First-principles data

We ran DFT-r2SCAN on Mg3Eu2H10 (space group C2/m, No. 12) (remark: has imaginary modes) and found that its wavenumber of the most imaginary phonon mode is -264 1/cm and its largest phonon frequency in the Brillouin zone is 1593 1/cm.